Computed values

NaRuO3 (R-3)
functional: hybrid DFT (HSE06)
magnetic moment: 0.00 Bohr magnetons per atom

monoclinic Nb1 P1 Se1 Te3 (C2/c)
functional: r2SCAN+rVV10
magnetic moment: 0.00 Bohr magnetons per atom

MnFeRu2Al2 (P4/mmm)
functional: DFT (r2SCAN)
magnetic moment: 0.00 Bohr magnetons per atom

monoclinic O12 Ru2 Sr4 Te1 (C2/m)
functional: DFT (r2SCAN)
magnetic moment: 0.00 Bohr magnetons per atom